First-principles data

| Formula | Space group | System | Theory | Remark | Result |
|---|---|---|---|---|---|
| H–N bond scission in adsorbed NH to give adatoms on fluorine-precovered Rh(111) (13.9 F atoms/nm²) | - | simulation cell of 1.01 nm² in the surface plane | optB88-vdW//rev-vdW-DF2 | the same calculation in rev-vdW-DF2 missed its lab check on clean surfaces' barriers; an adsorbed atom has sunk below the surface | E$_{TS}$ − E(separately adsorbed products) 0.70 eV |
| Ru(0001), with a full layer of H in fcc hollows | - | N atom (bonded to C and N, and to Ru of the surface) of intact adsorbed 1,2,4-triazole, coverage 0.99 per nm² | RPBE ΔSCF on r²SCAN+rVV10 geometries | its lab check passed, but had no case like this | N 1s core-level binding energy (CLBE, Fermi-level reference, aligned to one measured peak) 399.85 eV |
| Ga dangling-bond centre with two As and one O neighbours near the interface of Al$_{2}$O$_{3}$ and cation-terminated In$_{0.5}$Ga$_{0.5}$As(001) | - | 0.5 Å into the In0.5Ga0.5As from interface 2, the lower cation-terminated (001) face of In0.5Ga0.5As against Al2O3, total charge 0, reaction: Ga• + H2O → Ga-OH + H | DFT (r2SCAN) | one path at one site in one model; the released atom ends up bonded, not free; the reactants have a lower arrangement; the products have a lower arrangement; only H's modes are counted; not checked against measurements | ZPE correction to E$_{a}$,fwd with ordinary hydrogen (protium) -0.229 eV; zero-point vibrational energy (ZPVE) correction to the forward barrier height, deuterium case -0.162 eV; zero-point energy correction to the reverse barrier for hydrogen -0.060 eV; change in reverse barrier height due to zero-point energy, D case -0.042 eV; zero-point vibrational energy (ZPVE) correction to the energy of reaction, with H -0.170 eV; ZPE(final state) − ZPE(initial state), D isotope -0.120 eV |
| bare monoclinic HfO2(-111) | - | one impact of a neutral 5 eV F atom, incident along the normal, aimed at a point 0.1 Å from the highest Hf atom, on a line that passes 1.69 Å from O at the top and 0.10 Å from Hf 0.9 Å below the top, slab at 0 K, at the moment of the greatest force on the projectile | RPBE on r²SCAN geometries | not checked against measurements; one trajectory, not a mean | potential energy U, with U = 0 for the slab at rest and the projectile infinitely far away 4.74 eV |
| one Ti atom on a free-standing 1H-WSe$_{2}$ sheet with a WSe3 vacancy complex cut from the top side, three Se neighbours of the missing W being absent | - | binding site reached from above the sheet | r²SCAN+rVV10 | this method missed its lab check | out-of-plane position relative to the sheet centre plane 0.12 Å |
| interstitial H near the interface of pseudomorphic Al0.25Ga0.75N on GaN(0001) | - | 2.5 Å into the Al0.25Ga0.75N from interface 1, the Ga face, (0001), of GaN against Al0.25Ga0.75N, bonded to 1 N at charge +1, bonded to 3 Ga at charge -1 | hybrid DFT (HSE06) | one site in one model; this method missed its lab check | spacing of the (q/q−1) and (q+1/q) charge transition levels, U_eff = ε(q/q−1) − ε(q+1/q), at q = 0 -1.66 eV |
| otherwise H-covered 4H-SiC(000-1) with bilayer steps | - | band of the antisymmetric Si-H stretch of SiH3 bonded to Si (one mode per cell) at the reacting site after the step SiH4(g) → SiH3* + H* (at an atom of a step's edge and the lower terrace's nearest (bare Si and bare C); with very narrow terraces), 2.6 nm² cell | DFT (PBEsol) | the product may have lower forms | average length of the stretching bonds 1.502 Å |
| Mo on Ta's site in amorphous Ta2N | - | mean over sites | RPBE on r²SCAN geometries | not checked against measurements; a learned potential made the glass | substitutional energy with respect to bulk molybdenum and bulk tantalum 0.65 eV |
| bare Co(0001) slab | - | HfCl4 adsorbed on a full inhibitor layer of ethanol (bound by EtOH → C2H5O* + ½ H2; 5.4 per nm²), less one molecule per cell,, lateral cell area: 1.47 nm² | r²SCAN+rVV10 | not checked against measurements; it binds more strongly between the inhibitors; the reference layer relaxed to a lower form | energy of molecular adsorption, with negative values meaning bound -0.37 eV |
| Si(111), with one H on each top Si atom | - | Ru atom (bonded to 4 O) of intact adsorbed RuO4, coverage 0.87 per nm² | r²SCAN on r²SCAN+rVV10 geometries | at best metastable, as a reacted form is lower; a bond of the surface opens | ground-state Bader charge of Ru 1.87 e |
| Al$_{3}$Os$_{2}$ | I4/mmm, No. 139 | nitrogen displaced off-center from the aluminum lattice site, Wyckoff position 4e (Al) | DFT (PBEsol) | not checked against measurements | formation energy relative to the most stable N site in the extreme Os-rich limit, where a native defect has zero formation energy 1.27 eV; formation energy relative to the most stable N site in the extreme Al-rich limit, where a native defect has zero formation energy 2.37 eV; E$_{f}$ − E$_{f}$,min for N sites at mid-range chemical potentials 1.82 eV |
| gaseous YI3 | - | - | PBE0-D3(BJ) | - | Y-I bond distance, center to ligand 2.796 Å; intrinsic atomic orbital (IAO) charge of the central Y atom 1.03 e; net atomic charge of the central yttrium atom by Bader partitioning 1.97 e |
| beta-Ga2O3 | C2/m | Cr on Ga's site, charge 0, spin 3/2, on the Ga site with 6 O at a mean 2.00 Å, about Cs symmetry, nucleus: Ga with 6 O at 1.94 to 2.09 Å, 3.04 Å from the atom with the most spin, mean of 2 alike | r²SCAN on HSE06 geometries | the isotropic part lacks core polarization; in a test radical the isotropic part was over 25% off the all-electron value | gallium-69 contact hyperfine constant 29.4 MHz; ⁶⁹Ga anisotropic hyperfine parameter b (A∥ = a + 2b) 0.92 MHz |
| TaC (tantalum carbide) | Fm$\bar{3}$m, No. 225 | Ni incorporated on the Ta sublattice (Ni$_\text{Ta}$) | RPBE on r²SCAN geometries | not checked against measurements | heat of solution of nickel (references: bulk Ni and bulk Ta) 3.43 eV |
| amorphous oxide with a metal composition of In:Ga:Zn = 1:3:6 | - | Zn atom (bonded to 4 O; 3.17 Å from the defect) at an O vacancy (charge +2; the missing O was bonded to 1 Ga and 3 Zn; nearest metals Zn at 2.1 Å, Zn at 2.4 Å, Ga at 2.5 Å, Ga at 2.9 Å and Zn at 3.2 Å) | DFT (r2SCAN) | such values missed their lab check; a learned potential made the glass; the structure isn't a minimum in HSE06; includes a lasting rearrangement of the glass | QCC C_Q for Zn-67 -30.5 MHz; quadrupolar asymmetry 0.06 |
| interstitial Al atom in amorphous hydrogenated silicon nitride, a-SiN:H, containing 20 at.% H | - | in charge state +1, E$_{F}$ = (E$_{VBM}$ + E$_{CBM}$)/2, averaged over the most favourable site per cell | PBEsol on r²SCAN geometries | not checked against measurements; the glass is a bond-switching model; the guest binds to a flaw of the glass in some cells | solution energy referenced to bulk Al -0.59 eV; solution energy referenced to the isolated Al atom -4.40 eV |